DFT results

Task: estimate the r²SCAN+rVV10 result for Pt2Au3 in R-3m (+2% biaxial strain in the (0001) plane).
Answer: theoretical band gap 0.00 eV

Task: estimate the PET-OMat-S+D3(BJ) (machine-learned potential) result for Cu2MnSiSe4 in I-42m (on the lattice of Cu2CdSiSe4) (remark: without LO-TO splitting).
Answer: highest Γ-point phonon frequency 379 1/cm

Q: What does DFT-r2SCAN give for cubic YScRhNi in F-43m, No. 216?
A: The intrinsic resistivity at 300 K is 8.7 uOhm cm.

Q: What does DFT-PBEsol give for CsAuSe3 in C2/c (+1.2% shear strain between [001] and [010])?
A: The E_strained − E_unstrained is 0.061 meV/atom and the shearing stress (τ) is 0.054 GPa.

Q: What does MACE-MPA-0 (machine-learned potential) give for rhombohedral CSi3 in R-3m, No. 166?
A: The frequency of the lowest Γ-point optical mode (negative values denote imaginary frequencies) is 97.19 1/cm.

Task: estimate the DFT-HSE06 result for monoclinic Cu2ZnIn2Se5 in Cm, No. 8.
Answer: theoretical band gap 0.77 eV

Q: What does PET-OMat-S (machine-learned potential) give for tetragonal Sc3Ti3W2Zn4 in I4/mmm, No. 139 (remark: doubtful: the cell and its end members may not have kept one structure)?
A: The ΔH_mix relative to Ti3WZn2 (P4/mmm) and Sc3WZn2 (P4/mmm) is 23.66 meV/atom.

Q: What does optB88-vdW give for hexagonal HfWN2 in P-6m2, No. 187?
A: The density of states within about 0.2 eV of the Fermi energy is 0.405 states/eV per atom and the ⟨v_F⟩ is 5.988 10⁵ m/s.

Q: What does DFT-HSE06 give for tetragonal Ag2GaBS4 in I-4, No. 82?
A: The electron band mass is 0.22 m_e.

Task: estimate the DFT-HSE06 result for monoclinic K2Li3I5 in C2/m, No. 12 (+1.8% shear deformation between [001] and [010]).
Answer: average nearest-neighbor distance ⟨d_NN⟩ 2.944 Å, shortest center-to-vertex distance in the Li coordination polyhedron 2.734 Å and maximum first-shell bond length around lithium 3.127 Å

In the lab, unstrained Au (Fm-3m) shows an electron–phonon coupling constant of 0.13 (femtosecond pump-probe reflectivity). In the lab, unstrained Au (fcc, Fm-3m) shows a resistivity of 2.2 μΩ cm (300 K) and a resistivity of 2.22 μΩ cm (298 K).
Task: estimate the DFT-PBEsol result for cubic Au in Fm-3m, No. 225 (-1.5% isotropic strain within the (111) plane).
Answer: phonon-limited in-plane resistivity ρ_ab at 300 K 2.181 uOhm cm, c-axis ρ_e-ph at 300 K 2.469 uOhm cm, electron-phonon mass enhancement parameter λ 0.161 and electron mean free path at 300 K 38.14 nm

Q: What does SevenNet-l3i5 (machine-learned potential) give for B2 PdIn (remark: without LO-TO splitting)?
A: The highest Γ-point phonon frequency is 124 1/cm.

Task: estimate the DFT-HSE06 result for rhombohedral Sc2SnTe in R3m, No. 160.
Answer: theoretical band gap 0.00 eV

Q: What does LAK give for cubic Sc2IrCu in Fm-3m, No. 225?
A: The theoretical band gap is 0.00 eV.

Q: What does DFT-HSE06 give for CaLaMg4As4 in C2/m?
A: The theoretical band gap is 0.00 eV.

Task: estimate the r²SCAN+rVV10 result for orthorhombic Nb2MoW in Imm2, No. 44.
Answer: density of states within about 0.4 eV of the Fermi energy 0.687 states/eV per atom and ΔH_mix relative to NbW (Fd-3m) and NbMo (Fd-3m) 0.648 meV/atom